Calculated properties

[PET-OMat-S (machine-learned potential)] NiIr2 in Immm: formation enthalpy = -0.02 eV/atom
[DFT-LDA] CGeTa2 in P3m1: formation enthalpy = 0.22 eV/atom
[rev-vdW-DF2] AlC3V4 MAX phase (remark: doubtful: it includes the strain energy of another functional's geometry): formation enthalpy = -0.58 eV/atom
[DFT (PBEsol)] Cd2Hg3MgTe6 in P3m1: formation enthalpy = -0.33 eV/atom
[MS2] C2PbSi2Sn in P3m1 (remark: doubtful: it includes the strain energy of another functional's geometry): formation enthalpy = 0.10 eV/atom
[PET-OMat-S (machine-learned potential)] AlLi5N2Te in P4/mmm: formation enthalpy = -0.62 eV/atom
[BLYP] CNbRu in P-62m (remark: doubtful: it includes the strain energy of another functional's geometry): formation enthalpy = 0.09 eV/atom
[DFT (PBEsol)] Zr4Mo2ON in P-3m1 (remark: doubtful: it includes the strain energy of another functional's geometry): formation enthalpy = -1.02 eV/atom
[PET-MAD-S 1.6 (machine-learned potential)] BC2Ga2 in I4/mmm: formation enthalpy = 0.63 eV/atom
[rev-vdW-DF2] NbPt2Se6 in P-3m1: formation enthalpy = -0.50 eV/atom
[AM05] ZrSi2O6 in C222 (remark: doubtful: it includes the strain energy of another functional's geometry): formation enthalpy = -2.81 eV/atom
[DFT-LDA] Al2As6GaIn5Sb2 in Pm (remark: doubtful: it includes the strain energy of another functional's geometry): formation enthalpy = -0.21 eV/atom
[DFT (PBEsol)] Cu2Rh in P-3m1: formation enthalpy = 0.04 eV/atom
[r2SCAN meta-GGA] AsClGaIn in R3m (remark: doubtful: it includes the strain energy of another functional's geometry): formation enthalpy = -0.46 eV/atom
[LAK] Hg3MgS4 in Pm (remark: doubtful: it includes the strain energy of another functional's geometry): formation enthalpy = -0.46 eV/atom
[DFT (PBE)] L21 FeRu2Si: formation enthalpy = -0.34 eV/atom
[r2SCAN meta-GGA] CaO6PbZr2 in P4/mmm: formation enthalpy = -3.03 eV/atom
[DFT (PBEsol)] InGaP2 in P3m1: formation enthalpy = -0.26 eV/atom
[SevenNet-0 (machine-learned potential)] Au5HgO6Sb in P-31c: formation enthalpy = -0.33 eV/atom
[DFT (PBEsol)] IrNi3Si4 in Pmc2_1 (remark: doubtful: it includes the strain energy of another functional's geometry): formation enthalpy = -0.58 eV/atom
[DFT (PBEsol)] AsP3Rh6Sc in P-6 (remark: doubtful: it includes the strain energy of another functional's geometry): formation enthalpy = -0.85 eV/atom
[DFT (PBEsol)] Mo2Ni in Fm-3m: formation enthalpy = 0.71 eV/atom
[r2SCAN meta-GGA] MgCd2ZnO4 in Pmmm: formation enthalpy = -1.64 eV/atom
[vdW-DF-cx] Ge4NiRu in R-3m (remark: doubtful: it includes the strain energy of another functional's geometry): formation enthalpy = -0.13 eV/atom
[DFT (PBE)] BiPbZn2 in Pm: formation enthalpy = 0.09 eV/atom
[DFT (PBE)] Sr3P2As4I4 in P3m1: formation enthalpy = -0.38 eV/atom
[r²SCAN+D3(BJ)] LiCl in I4/mmm: formation enthalpy = -2.07 eV/atom; vs expt.: LiCl (Fm-3m): formation enthalpy -93.8 kcal/mol (298 K)
[DFT (PBEsol)] Co3TaTi2 in P4/mmm: formation enthalpy = -0.33 eV/atom
[DFT (PBE)] Bi2P2Te3 in R-3m (remark: doubtful: it includes the strain energy of another functional's geometry): formation enthalpy = 0.17 eV/atom
[DFT (PBEsol)] Pb2CGe in P3m1: formation enthalpy = 1.05 eV/atom
[PET-MAD-S 1.6 (machine-learned potential)] HfSi4Ti3 in Pm: formation enthalpy = -0.80 eV/atom
[rev-vdW-DF2] Ge2O5SnZn in P3m1: formation enthalpy = -1.27 eV/atom